Compound, Case, Theory, Remark, Result
reaction Ru(tmm)(CO)3* → Ru(CO)3* + tmm* on Al-terminated RuAl(100), tmm: trimethylenemethane, rev-vdW-DF2, DFT didn't follow the whole path, Ru-C bond length in the transition state (breaking bond) 2.21 Å; magnitude of the imaginary frequency at the transition state in the rigid-slab approximation 38 cm-1; transition-state net Bader charge of the adsorbate -1.91 e; ΔE_ZPE‡ for the forward reaction -0.03 eV
reaction Ru(CH2CHCH2)2(cod)* + H* → Ru(CH2CHCH2)(cod)* + CH3CHCH2* on Ru(0001), "cod: 1,5-cyclooctadiene", rev-vdW-DF2, -, "Ru-C bond length in the transition state (breaking bond) 2.65 Å; C–H distance in the transition state, forming bond 1.40 Å; magnitude of the imaginary frequency at the transition state in the rigid-slab approximation 717 cm-1; transition-state net Bader charge of the adsorbate -0.04 e; ΔE_ZPE‡ for the forward reaction -0.08 eV"